DFT results

* Nb4TaC5 [Immm, no. 71]: DFT-r2SCAN ρ 9.06 g/cm^3, signed distance to the hull of all other phases (positive above) 11 meV per atom, E_coh 7.81 eV atom⁻¹, DOS at the Fermi level 0.35 per eV per atom
* Ga4Co3Sc9 [Pm-3m, no. 221]: DFT-r2SCAN ρ 4.86 g/cm^3, signed distance to the hull of all other phases (positive above) 109 meV per atom, E_coh 4.27 eV atom⁻¹, DOS at the Fermi level 0.97 per eV per atom
* Cs2Pd9Pt4Rh2Te30 [P-31m]: DFT-r2SCAN ρ 7.84 g/cm^3, signed distance to the hull of all other phases (positive above) 26 meV per atom, E_coh 3.41 eV atom⁻¹, DOS at the Fermi level 0.34 per eV per atom
* Pd2MgSb [I4/mmm, no. 139]: DFT-r2SCAN ρ 8.71 g/cm^3, signed distance to the hull of all other phases (positive above) 53 meV per atom, E_coh 3.68 eV atom⁻¹, DOS at the Fermi level 0.30 per eV per atom
* UZr3C4 [P2/c]: DFT-r2SCAN ρ 8.51 g/cm^3, signed distance to the hull of all other phases (positive above) -1 meV per atom, E_coh 7.46 eV atom⁻¹, DOS at the Fermi level 0.42 per eV per atom
* alpha-indium(I) chloride [P2_13, no. 198]: r²SCAN+rVV10 ρ 4.45 g/cm^3, signed distance to the hull of all other phases (positive above) 3 meV per atom, E_coh 2.99 eV atom⁻¹; vs measured: density 4.19 g/cm³ (cubic, 298 K), cohesive energy 2.95 eV per atom
* LiMgMnIn14As16 [C2]: DFT-r2SCAN ρ 5.31 g/cm^3, signed distance to the hull of all other phases (positive above) 40 meV per atom, E_coh 3.01 eV atom⁻¹, DOS at the Fermi level 0.12 per eV per atom
* Zn9In(CN2)10 [P1]: DFT-r2SCAN ρ 3.43 g/cm^3, signed distance to the hull of all other phases (positive above) 28 meV per atom, E_coh 4.80 eV atom⁻¹